r2SCAN+rVV10 predicts that a vacuum-separated Hf0.5Zr0.5O2 (010) slab containing 6 cation layers and constructed from the monoclinic structure (space group P21/c) (hafnium planes alternating with zirconium planes, each surface carrying 2 NH in place of 2 O per 27 Å² cell) (remark: not checked against measurements) has a surface stress along the 5.11 Å cell edge (tensile positive) of -1.97 N/m, a τ_⊥ (surface stress normal to the 5.11 Å cell edge, tension positive) of 1.65 N/m and an absolute off-diagonal component of the surface stress tensor, with one axis along the 5.11 Å cell edge of 0.98 N/m.